Task: estimate the DFT-LDA result for chromium-doped HfO₂ in the polar Pca2_1 phase, Cr on 6.25% of cation sites with compensating V_O on 1.56% of O sites (stress-free, one quasi-random Hf30Cr2O63 cell) (remark: not checked against measurements).
Answer: Hill bulk modulus 227 GPa and Hill shear modulus 111 GPa